With r2SCAN meta-GGA, we obtain for rhombohedral Li₃Np₃TiS₈ (space group No. 166) a saturation magnetic polarisation Js of 0.43 T and a Fermi-level spin polarization of 100 %.
With r2SCAN+rVV10, we obtain for monoclinic C₄H₁₄Cl₄CuN₂ (space group No. 14) a saturation magnetic polarisation Js of 0.047 T.